Calculations on the hydrolytic cleavage of the Si–H bond in Si(OH)2F-H in liquid water (3 further explicit waters, in pure water, associative path) with DLPNO-CCSD(T)/CBS//B3LYP-D4 plus ωB97M-V/SMD solvation (remark: this method missed its lab check; the change with temperature is unreliable) yield a log10 of the pseudo-first-order Eyring rate constant per bond in s⁻¹ at 80 °C in pure water of -2.4 and a log10 of the pseudo-first-order Eyring rate constant per bond in s⁻¹ at 160 °C in pure water of -1.1.
Calculations on the aqueous oxidation of the Si-Si bond of SiH2(SiH3)-SiH3 (a cluster model of silicon) by H2SO5 (3 further explicit waters, etchant at 1 mol/L, its parts already together, one-step oxidation) with PBE0-D3(BJ)/SMD//B3LYP-D4 (remark: this method missed its lab check; the change with temperature is unreliable) yield a common logarithm of the transition-state theory (TST) rate per bond per second with 1 molar pre-associated etchant at 80 °C of -5.2 and a common logarithm of the transition-state theory (TST) rate per bond per second with 1 molar pre-associated etchant at 130 °C of -4.0.